Calculated properties

Task: estimate the r2SCAN result for the (31-1) surface of Pb2(SO4)F2 (C2/c) (ending in PbO3F over S, from the bulk band edges).
Answer: VBM depth below vacuum 6.4 eV

Q: What does r2SCAN with HSE06 band edges give for a missing aluminum atom (V(Al)) in ordered Ga0.25Al0.75N (P-43m)?
A: The ZPL energy for electron capture by the -2 charge state is 1.12 eV, the Franck–Condon relaxation energy on electron trapping by the -2 charge state is 0.61 eV, the mean phonon energy ħω for electron capture at q = -2 is 75 meV, the Huang–Rhys factor S (lower bound, electron capture, q = -2) is 8.1 and the configuration-coordinate crossing-point barrier for electron capture by the -2 charge state is 0.11 eV.

Task: estimate the PBE0 result for a gallium–zinc defect pair (Ga(In)–Zn(In)) in bixbyite diindium trioxide.
Answer: ε(0/-) − E_v 1.39 eV

Q: What does r2SCAN give for Pt migration by the interstitial mechanism in BeO (P63mc) (wurtzite, charge 0)?
A: The energy barrier for migration within the (0 0 1) plane is 1.18 eV and the upper limit on E_mig for 3D diffusion is 1.36 eV.